DFT results

| Compound | Space group | System | Method | Remark | Result |
|---|---|---|---|---|---|
| In1 Li1 Mg2 Se4 | Cm, No. 8 | - | r2SCAN meta-GGA | - | me* 0.22 m_e |
| B1 Te1 | R-3m, No. 166 | - | r2SCAN+D3(BJ) | - | formation enthalpy 0.13 eV per atom |
| As2 Li3 Y1 | P-3m1, No. 164 | - | r2SCAN+SOC | - | calculated electronic band gap 0.35 eV |
| Al3 Cu1 Pt1 Rh1 | Pmm2, No. 25 | - | PET-OMAD-S (machine-learned potential) | - | GH 24.30 GPa; isotropic Young's modulus in the Voigt–Reuss–Hill (VRH) scheme 68.79 GPa; Voigt-Reuss-Hill Poisson ratio ν_VRH 0.415; polycrystalline longitudinal sound velocity 4.684 km/s; vt (polycrystal) 1.781 km/s; θD^el 238.8 K |
| Ge3 Si5 | R3m, No. 160 | - | HSE12s+SOC | - | calculated electronic band gap 0.85 eV |
| Se3 Sn1 Sr2 | P-3m1, No. 164 | - | DFT (PBEsol) | doubtful | average high-frequency dielectric constant 7.926; isotropically averaged refractive index n(λ → ∞) 2.815 |
| Au3 V1 | P4/mmm, No. 123 | in the unit cell of NbAu3 | DFT (PBEsol) | - | ab-plane ρ × λ 7.178 10⁻¹⁶ Ω m²; bulk resistivity × MFP, c direction 12.62 10⁻¹⁶ Ω m² |
| Ba2 Cl6 Sr1 | P-62m, No. 189 | - | AM05 | - | reciprocal of the direction-averaged inverse hole effective mass 1.242 m_e |